Calculated properties

DFT (PBEsol) gives NaAlGa (P4/nmm) a c-axis resistivity due to electron-phonon scattering at 300 K of 55.47 micro-ohm cm.
DFT (PBEsol) gives D022 TiAl3 (I4/mmm) (remark: doubtful) a c-axis resistivity due to electron-phonon scattering at 300 K of 10.47 micro-ohm cm and a λ of 0.161. Measurements on TiAl3 (I4/mmm) find a resistivity of 20 μΩ cm (film, approximate value).